First-principles data

r2SCAN+rVV10 predicts that bilayer WSe2 on monolayer MoSe2 with the stacking sequence AbA/BaB/AbA (sites lettered from the bottom, anions in capitals, strained to a common lattice) (remark: not checked against measurements) has an interlayer charge transfer (electrons moving from layer 1 up to layer 2) of -1.14 ×10¹² cm⁻² and an interlayer charge transfer (electrons moving from layer 2 up to layer 3) of 0.08 ×10¹² cm⁻².